Computed values

Within PBEsol barriers and modes in the five-frequency model, Pb in Ag at 415 °C and −0.5 GPa (remark: positive pressure is hydrostatic tension) is found to have a log10 of the solute's D in cm²/s of -13.49.